First-principles data

vdW-DF-cx predicts that ZrTiS6 (Pm, No. 6) has a density of 3.57 g/cm³ and an energy above competing phases of 16 meV/atom.

DFT-PBE predicts that BaPd2Sb2 (I4/mmm, No. 139) has a density of 7.74 g/cm³, an energy above competing phases of 19 meV/atom, a cohesive energy of 3.72 eV/atom and a states at Fermi level of 0.41 per eV per atom.

DFT-r2SCAN predicts that La2YAl3 (P63/mmc, No. 194) has a density of 4.70 g/cm³, an energy above competing phases of 43 meV/atom, a cohesive energy of 4.22 eV/atom and a states at Fermi level of 0.44 per eV per atom.

r2SCAN+U gives CaFeO2 (I41/amd, No. 141) a density of 4.42 g/cm³ and an energy above competing phases of 55 meV/atom.

r2SCAN+U gives LiCo3O6 (C2/m) a density of 4.71 g/cm³ and an energy above competing phases of 83 meV/atom.

DFT-r2SCAN gives LuVGe (I4/mmm, No. 139) a density of 9.03 g/cm³, a cohesive energy of 4.89 eV/atom and a states at Fermi level of 0.707 per eV per atom.

DFT-r2SCAN gives Ba2LaRuO6 (C2/m, No. 12) a density of 6.47 g/cm³, an energy above competing phases of -35 meV/atom and a cohesive energy of 5.79 eV/atom.

DFT-PBE gives YFeSi (P4/nmm, No. 129) a density of 5.40 g/cm³, an energy above competing phases of -35 meV/atom, a cohesive energy of 5.20 eV/atom and a states at Fermi level of 0.92 per eV per atom.

DFT-r2SCAN gives SrNb3O6 (P6322) (no spin) a density of 5.37 g/cm³, a cohesive energy of 6.66 eV/atom and a states at Fermi level of 0.286 per eV per atom.

DFT-r2SCAN predicts that CsMo3O8 (P-3m1, No. 164) has a density of 3.88 g/cm³, an energy above competing phases of 28 meV/atom and a cohesive energy of 5.51 eV/atom.

r2SCAN+U gives Ni3Cr2O6 (C2/m, No. 12) a density of 5.83 g/cm³.

DFT-r2SCAN gives La2SeS2 (I-42d, No. 122) a density of 5.33 g/cm³, an energy above competing phases of 29 meV/atom and a cohesive energy of 5.70 eV/atom.